{"formula": "SnSiGe2", "sg": "No. 122", "case": "-1% uniaxial strain along [001]", "xc": "B3PW91", "calculated energy gap [eV]": 1.1}